{"compound": "tetragonal AlInP2(112) [zincblende (110)]/tetragonal CdSnP2(110) heterointerface, coincidence cell 3", "method": "r²SCAN+rVV10", "remark": "not checked against measurements", "barrier height for holes going from the film to the substrate [eV]": -0.35, "barrier height for electrons going from the substrate to the film [eV]": 0.62}
{"compound": "orthorhombic SiB3(100)/cubic YNiSb(100) heterointerface", "method": "r²SCAN+rVV10 with HSE06 band edges", "barrier height for holes going from the film to the substrate [eV]": -1.17, "barrier height for electrons going from the substrate to the film [eV]": 0.62}
{"compound": "hexagonal Al5C3N(0001)/SiO2(110) (I-42d) heterointerface", "method": "r²SCAN+rVV10 with HSE06 band edges", "barrier height for holes going from the film to the substrate [eV]": 3.26, "barrier height for electrons going from the substrate to the film [eV]": -2.27}
{"compound": "tetragonal Sr2TiO4(110)/hexagonal AgCoO2(10-10) heterointerface", "method": "r²SCAN+rVV10 with HSE06 band edges", "barrier height for holes going from the film to the substrate [eV]": -0.54, "barrier height for electrons going from the substrate to the film [eV]": 0.20}